Computed values

With transition-state theory on ωB97M-V//r²SCAN+rVV10, we obtain for the reaction O-H* + Ru(EtCp)(NC4H4) → O-Ru(EtCp)* + pyrrole (Ru(EtCp)(NC4H4) = (ethylcyclopentadienyl)(pyrrolyl)ruthenium) on model SiOCH: methylated a-SiO2, 2.8 Si-CH3 nm⁻², 1.4 OH nm⁻² (1.45 nm² supercell, gas pressure 10 Pa) (remark: r2SCAN+rVV10 missed its lab check on sticking probabilities; one patch of a glass that a learned potential made; the slab may have a lower form) an Arrhenius activation energy at 250 °C, relative to the adsorbed state of 1.35 eV, a base-10 logarithm of the unimolecular rate constant from the adsorbed state in s⁻¹ at 250 °C of -0.7, a base-10 logarithm of the reverse rate coefficient in s⁻¹ at 250 °C of 8.9 and a log10 of the reactive sticking coefficient at 250 °C of -11.9.